{"compound": "In5GaAsPSb4", "space_group": "Cm", "system": "+0.5% uniaxial strain along [100]", "method": "PBEsol", "energy difference ΔE with respect to the unstrained lattice [meV per atom]": 0.113, "uniaxial stress (+ tensile, − compressive) [GPa]": 0.236}
{"compound": "Zn2STe", "space_group": "R3m", "system": "(10-10) in-plane biaxial strain of +3%", "method": "PBEsol", "energy difference ΔE with respect to the unstrained lattice [meV per atom]": 12.58, "mean in-plane stress (negative in compression) [GPa]": 3.084}